hydroxyl-terminated α-Al2O3(0001) at a bridging OH coverage of 15.3 nm⁻², Si atom (in a molecule with no bond to the surface; bonded to 3 O and C) of intact adsorbed SiPh(OMe)3, coverage = 0.73/nm2
functional: r2SCAN+rVV10
bonded Si–O distance: 1.64 angstrom
bonded Si–C distance: 1.84 angstrom
height above the topmost non-hydrogen atom of the adsorbate-free surface: 3.4 angstrom